Simulation summary

- lithium zinc vanadate [Cmcm]: DFT (r2SCAN) formation energy per atom -2.30 eV atom⁻¹